Ta3W2AuSb in Cmmm / r²SCAN / mass density 14.99 g/cc / E_hull (compound itself excluded from the hull) 165 meV per atom / cohesive energy 6.53 eV/atom / DOS at EF 0.69 per eV per atom
rhombohedral Ba3Ta2O8 in R-3m / r²SCAN / V/N 17.5 Å3/atom
tetragonal LiSc5Hf2(AsO4)8 in I-42m / r²SCAN / V/N 11.5 Å3/atom
Ag2SnSeS2 in Cmc21 / r²SCAN+rVV10 / K0 53 GPa
alpha-titanium monoxide in C2/m, compare: structure / PBEsol against the same structure relaxed again / ΔE (PBEsol) with respect to the trial's reported lower-lying structure 62 meV per atom
orthorhombic IrIn2 in Fddd / r²SCAN / K0 123 GPa
trigonal tungsten triboride in P-3m1, (10-10) slab / r²SCAN / E_surf 3.17 J/m2
rhombohedral LaBiMgGeO6 in R3 / r²SCAN+U / K0 142 GPa
orthorhombic RuAlSb in Cmce, neutral Al-site vacancy (V_Al) / r²SCAN+rVV10 / total magnetic moment difference (cell with one vacancy minus perfect cell) 0.00 Bohr magnetons
Cu2CdGeO4 in C2/c / r²SCAN / V/N 12.2 Å3/atom
monoclinic Ba2Cu2ThSe5 in C2/m / r²SCAN / computed smallest direct band-gap energy Eg,dir 1.08 eV
Pt3Ga2GeSi3 in Imm2, (101) surface, sites: 2 / the study of adsorption in the RPA (on RPBE's orbitals and structures) / E(top) − E(best other site) for H in the RPA -0.28 eV / RPA energy of atop CO relative to its most stable non-atop site -0.11 eV
tetragonal Mn4Co5Sb4 in I4/m / r²SCAN / E_f 0.02 eV/atom
BaGe2Se5 in Fd-3m / HSE06 / computed smallest direct band-gap energy Eg,dir 2.36 eV / computed band-gap energy (incl. SOC) 2.35 eV
HfTaFeCoAs2 in Pmn21, (101) surface, no spin / r²SCAN (remark: may be polar) / E_surf 2.13 J/m2
monoclinic Ga2AlP3 in Cc, elements: metals / r²SCAN / formation energy of the most stable exchange antisite pair -0.01 eV
Sc3Rh4Hg2H in I4/mmm / GGA-PBEsol / V/N 15.5 Å3/atom
hexagonal HoErTaB6 in P6mm / r²SCAN+rVV10 / K0 220 GPa
tetragonal Mn8Ir9Au5Al4 in P4/mmm, (0 0 1) slab / r²SCAN / r²SCAN adsorption energy E_ads of molecularly adsorbed H2O -0.23 eV
Zr3WC4 in Cmmm / r²SCAN / magnetic moment per atom 0.00 μB/atom
SrPdF6 in R-3 / r²SCAN+rVV10 / magnetic moment per atom 0.00 μB/atom
hexagonal PrPt4B in P6/mmm / r²SCAN (remark: 4f moments left out) / magnetic moment per atom 0.00 μB/atom
hexagonal HfZr2C2Te in P63/mmc / r²SCAN / magnetic moment per atom 0.00 μB/atom
orthorhombic Ca2MgTe3 in Cmc21, (0 1 0) slab / r²SCAN+rVV10 / E_surf 0.60 J/m2
tetragonal La2ZnO4 in I4/mmm / r²SCAN / shear modulus μ 58 GPa / Young's modulus E 152 GPa
tetragonal Hf8PdZn2Tl2 in I4/mmm / r²SCAN / E_f -0.18 eV/atom
Ni3Rh2 in Immm, (017) surface / r²SCAN / E_surf 2.14 J/m2
trigonal Ti5Mo2Zn2C6 in P-3m1, (0001) slab / the study of adsorption in HSE06 (starting from r²SCAN's structures) / HSE06-calculated hydrogen adsorption energy ΔE_H -0.23 eV
rhombohedral Sc7Ta8N16 in R-3m, (10-17) slab / r²SCAN / E_surf 1.81 J/m2
rhombohedral CaPb2MgO6 in R3, neutral O-site vacancy (V_O) / r²SCAN / total magnetic moment difference (cell with one vacancy minus perfect cell) 0.00 Bohr magnetons
hexagonal K2Nb6P3S6 in P-62m / r²SCAN / K0 78 GPa
orthorhombic Ir6ZnAl5 in Cmmm / r²SCAN / K0 250 GPa